Zn5Al [Amm2] | r2SCAN | density of states at the Fermi energy: 0.26 per eV per atom
GeLi2Zn [F-43m, No. 216] | r2SCAN | formation energy: -0.36 eV atom⁻¹
CaCl6ScTl [P-31c, No. 163] | r2SCAN with spin–orbit coupling | r²SCAN bandgap including SOC: 3.50 eV
As2MnO8Sr [C2/m, No. 12] | r2SCAN+U | shear modulus μ: 49.0 GPa | Young's modulus (Y): 119 GPa | transverse contraction ratio: 0.22 | ρ_calc: 4.43 g/cm3 | bulk modulus B: 62.2 GPa | universal anisotropy index (5G_V/G_R + K_V/K_R − 6): 0.92
BiCuP2Se6 [R-3, No. 148] | r2SCAN+rVV10 shifted to the HSE06 gap | computed absorption threshold measured from the band-gap energy: 0.59 eV | direct absorption onset at α = 10 μm⁻¹: 2.60 eV | α at 589 nm (direct transitions only): 0.14 per μm | η_max of an ideal 0.5 μm thick solar cell (direct transitions only): 12.8 %
AcAg5S4 [P-1, No. 2] | r2SCAN | avg. Bader vol. (Ag): 22.6 Å^3 | avg. Bader vol. (Ac): 24.2 Å^3 | avg. Bader vol. (S): 26.2 Å^3
Nb7S8 [P3m1, No. 156] | r2SCAN | avg. Bader vol. (Nb): 13.6 Å^3 | avg. Bader vol. (S): 19.8 Å^3
AuLaSe2SrTe [Cmcm, No. 63] | r2SCAN+rVV10 | shortest Au–Se bond length: 2.63 Å | shortest Au–Te bond length: 2.79 Å | shortest La–Se bond length: 3.03 Å | shortest Sr–Se bond length: 3.19 Å
MgTi5Zn6 [Immm, No. 71] | r2SCAN | Ti 3d electron count per atom (filled states): 3.2 | E_F-referenced center of mass of the occupied Ti 3d partial DOS: -1.40 eV | Zn 3d electron count per atom (filled states): 9.9 | E_F-referenced center of mass of the occupied Zn 3d partial DOS: -7.28 eV
Ga2Ti3Zn4 [C2/m, No. 12] | r2SCAN | avg. Bader vol. (Ti): 11.7 Å^3 | avg. Bader vol. (Zn): 15.9 Å^3 | avg. Bader vol. (Ga): 18.1 Å^3
F6InMo [R-3, No. 148] | r2SCAN+U | band gap pressure coefficient: -9.4 meV/GPa | computed volume deformation potential of the band gap a_V: 0.19 eV | computed volume deformation potential of the minimum direct band gap: 0.52 eV | normalized volume derivative of the magnetic moment, (V/M)(dM/dV): 0.00 | bulk modulus B: 20.2 GPa
Ag2Bi2Cs3Na [Pm, No. 6] | r2SCAN+rVV10 | shortest Ag–Bi bond length: 2.76 Å | shortest Na–Bi bond length: 3.52 Å | shortest Cs–Bi bond length: 3.65 Å | shortest Cs–Na bond length: 3.82 Å | shortest Cs–Ag bond length: 3.84 Å
C10H8F3LiN4O [P-1] | r2SCAN+rVV10 | H 1s electron count per atom (filled states): 0.7 | mean energy of the filled hydrogen 1s states measured from the valence band edge: -4.31 eV | F 2p electron count per atom (filled states): 5.1 | mean energy of the filled fluorine 2p states measured from the valence band edge: -5.77 eV
Cu2SnY [P63/mmc, No. 194] | r2SCAN | small-sphere absorption in water over the 400–700 nm range: 11 μm²/μm³ | small-sphere absorption in water over the 700–1350 nm range: 8.4 μm²/μm³
Fr2RbTaTe4 [I-42m] | HSE06 | computed E_g^dir: 2.13 eV | computed band gap including spin-orbit coupling: 1.97 eV | computed min. direct gap (incl. SOC): 1.97 eV
Bi2MgO6Ru [P21/c, No. 14] | r2SCAN shifted to the HSE06 gap | n(589 nm) at 27° from the a axis: 2.86 | n (E ∥ b, λ = 589 nm): 2.92 | refractive index at 589 nm at 60° to the c axis: 3.05